crystal; symmetry; case; theory; remark; result
monoclinic Mg2Au2Ga; C2/m, #12; -; DFT (r2SCAN); -; "unit cell dimension a 8.980 Å; lattice parameter b 5.608 Å; c-axis length 4.261 Å; density 9.054 g/cc; mean NN distance 2.683 Å; average distance from Au to its 10 nearest neighbors 2.817 Å"
trigonal Sr3Ti2ZrO9; P-3m1, #164; -1.2% biaxial strain in the (0001) plane; DFT (r2SCAN); without LO-TO splitting; highest optical phonon frequency at Γ 873 cm-1
orthorhombic BaAu2SnSe4; I222, #23; -; r2SCAN0; -; calculated E_g 2.30 eV
NaFeO6Br; P312; -; DFT (r2SCAN); -; cell volume per atom 11.6 Å3/atom
orthorhombic Zr2TiV3O2; Imm2, #44; -; DFT (r2SCAN); doubtful: the cell and its end members may not have kept one structure; alloy formation enthalpy from the Cmmm parent compounds ZrTi2O and ZrV2O 11.56 meV/atom
monoclinic ZnCd3SeS2Te; Cm, #8; -; hybrid DFT (HSE06); -; cell volume per atom 27.2 Å3/atom
Sn2TaSe4Te2; C2/m; -; rev-vdW-DF2; -; cell volume per atom 28.1 Å3/atom
rhombohedral MgAl2S4; R-3m, #166; -; RPA@r2SCAN; -; E_f -1.55 eV atom⁻¹